DFT results

| Crystal | Symmetry | Case | Functional | Remark | γ$_{surf}$ [J/m^2] |
|---|---|---|---|---|---|
| BaPtNiAl$_5$ | Imm2, orthorhombic | (100) surface, t$_{film}$ = 10.3 Å | SevenNet-0 (machine-learned potential) | - | 0.83 |
| Pt5Zn | P4/mmm | (101) surface, 10.7 Å film | r2SCAN meta-GGA | - | 1.79 |
| PtPd$_5$ | C2/m, monoclinic | (010) surface, t$_{film}$ = 8.2 Å | optB86b-vdW | doubtful: it includes the strain energy of another functional's geometry | 2.04 |
| Co$_4$Ni | I4/m, tetragonal | (110) surface, t$_{film}$ = 7.7 Å | r2SCAN meta-GGA | doubtful: it includes the strain energy of another functional's geometry | 2.71 |
| Rb$_4$HfTe$_4$ | I$\bar{4}$2m, tetragonal | (110) surface, t$_{film}$ = 10.5 Å | N12 | doubtful: it includes the strain energy of another functional's geometry | 0.15 |
| PdPb$_2$ | I4/mcm, tetragonal | (100) surface, t$_{film}$ = 17.2 Å | DFT (PBEsol) | - | 0.67 |
| Li2ZrO3 | Cmmm | (010) surface, 14.2 Å film | vdW-DF-cx | doubtful: it includes the strain energy of another functional's geometry | 0.79 |
| Y$_3$PtGa$_3$Sn$_2$ | P$\bar{6}$2m, hexagonal | (10$\bar{1}$0) surface, t$_{film}$ = 18.8 Å | SG4 | doubtful: it includes the strain energy of another functional's geometry | 0.91 |
| Ir$_2$In$_3$ | P$\bar{3}$m1, trigonal | (0001) surface, t$_{film}$ = 11.0 Å | HISS | doubtful: it includes the strain energy of another functional's geometry | 1.24 |
| NpCuPO | P4/nmm, tetragonal | (100) surface, t$_{film}$ = 3.7 Å | optPBE-vdW | doubtful: it includes the strain energy of another functional's geometry | 1.27 |
| Y5RhAu4 | P4/mmm | (110) surface, 7.5 Å film | r2SCAN meta-GGA | - | 1.09 |
| MgYRh$_4$Sb$_2$ | R$\bar{3}$m, rhombohedral | (11$\bar{2}$0) surface, t$_{film}$ = 11.1 Å | DFT-LDA | doubtful: it includes the strain energy of another functional's geometry | 1.41 |
| Ti$_3$MoGa$_2$ | P4/mmm, tetragonal | (110) surface, t$_{film}$ = 11.3 Å | DFT (PBEsol) | - | 2.07 |
| AgInBi | Immm, orthorhombic | (100) surface, t$_{film}$ = 6.2 Å | DFT (PBEsol) | - | 0.70 |
| Zr$_4$AuIn$_3$ | P4/mmm, tetragonal | (110) surface, t$_{film}$ = 6.6 Å | HSE06 hybrid DFT | doubtful: it includes the strain energy of another functional's geometry | 1.44 |
| IrRh$_3$ | Pm$\bar{3}$m, cubic | (111) surface, t$_{film}$ = 4.4 Å | r²SCAN+SOC | - | 2.28 |
| HfTi2N | Cmmm | (100) surface, 11.4 Å film | MACE-MPA-0 (machine-learned potential) | - | 1.65 |
| LaIrSbO | P4/nmm, tetragonal | (100) surface, t$_{film}$ = 8.4 Å | HSE06 hybrid DFT | doubtful: it includes the strain energy of another functional's geometry | 0.99 |
| Sc$_3$Sb$_2$S | P$\bar{3}$m1, trigonal | (11$\bar{2}$0) surface, t$_{film}$ = 3.9 Å | PET-OMAD-S (machine-learned potential) | - | 0.94 |
| Nb$_3$Mo$_2$Ru | Cmmm, orthorhombic | (010) surface, t$_{film}$ = 20.2 Å | PET-OMat-S (machine-learned potential) | - | 2.42 |
| La$_2$Y$_3$ | R$\bar{3}$m, rhombohedral | (11$\bar{2}$0) surface, t$_{film}$ = 7.2 Å | r²SCAN+SOC | doubtful: it includes the strain energy of another functional's geometry | 1.02 |
| Ti$_5$TaCo$_6$ | Cmmm, orthorhombic | (010) surface, t$_{film}$ = 18.8 Å | MACE-MPA-0 (machine-learned potential) | - | 1.84 |
| Ag$_2$CdGeSe$_3$Te | Cm, monoclinic | (010) surface, t$_{film}$ = 12.6 Å | HSE06 hybrid DFT | - | 0.29 |
| Pd$_5$Zn$_2$Al | I4/mmm, tetragonal | (100) surface, t$_{film}$ = 8.0 Å | r2SCAN meta-GGA | - | 1.54 |